Calculated properties

Ca3YAs3 in P213, #198 by r2SCAN -> electron density of states mass 8.1 m_e, effective density of conduction states at 300 K 5.7e+20 per cm³, distance to the next conduction band 0.00 eV, hole mass 0.38 m_e, hole density of states mass 0.72 m_e, effective density of valence states at 300 K 1.5e+19 per cm³